First-principles data

RhAsSe in P213 by r²SCAN+rVV10 → enthalpy of formation -0.7 eV atom⁻¹